Simulation summary

Crystal  Space group  System  Method  Result
SrZnO2  P3121  -  r²SCAN  r2SCAN high-frequency relative permittivity 3.64
RhIrSb  Pnma  (012) surface  r²SCAN  E_vac − EF 4.75 eV
tetragonal Ba27O26(O2)  I4/mmm  -  r²SCAN  mass density 5.95 g/cm3; E_compound − E_competing phases 5 meV atom⁻¹; cohesive energy 5.16 eV atom⁻¹
orthorhombic YMnB2  Pnma  double counting: fixed, kelvin: 600  r2SCAN+DMFT at 600 K with a fixed double counting  DMFT magnetic-ion character of the band-edge states (lesser of the two edge values, 0 if there is no gap or a broad band defines it) 0.00 %
rhombohedral NaLa4In2N3  R-3m  -  r²SCAN  net spin moment 0.00 μB/atom
TlPbSbO6  P312  (10-12) surface  r²SCAN  surface energy per unit area 0.98 J m⁻²
TaPd10Cu4  C2/m  -  r²SCAN  net spin moment 0.00 μB/atom
orthorhombic boron trisulfide  Ama2  -  optB86b-vdW  net spin moment 0.00 μB/atom